We ran r2SCAN+rVV10 on monoclinic Bi8Al15OsAs8 (space group C2, monoclinic) and found that its shear modulus is 26 GPa and its Young's modulus is 69 GPa. We ran DD-RSH-CAM with spin-orbit coupling on monoclinic rubidium trifluoromethoxide (space group P21/c, monoclinic) and found that its computed excess of the least direct gap over the band gap by DD-RSH-CAM is 0.00 eV.